At the r2SCAN+rVV10//rev-vdW-DF2 level, CH4 adsorbed on Rh(211) (remark: the same calculation in rev-vdW-DF2 missed its lab check; the slab's lower magnetic state isn't used) shows an adsorption energy (negative if bound) of -0.36 eV.
According to rev-vdW-DF2//r2SCAN+rVV10, CoCp(CO)2 adsorbed on hydroxylated anatase TiO2(001), with 4.7 terminal OH per nm² (molecularly adsorbed at 0.78 per nm²) (remark: not checked against measurements; the real surface's reconstruction is left out) has an adsorption energy (negative if bound) of -0.64 eV.
According to optB88-vdW//rev-vdW-DF2, I* on Co/Si-terminated CoSi(100) (remark: the same calculation in rev-vdW-DF2 missed its lab check) has an adsorption energy (negative if bound) of -2.69 eV and a formation energy (against HI(g) and H2(g)) of -1.61 eV.
According to r2SCAN+rVV10, (benzene)(1,3-cyclohexadiene)ruthenium adsorbed on α-cristobalite SiO2(101) with 4.9 single silanols per nm² (molecularly adsorbed at 0.61 per nm²) (remark: this method missed its lab check) has an adsorption energy (negative if bound) of -0.84 eV.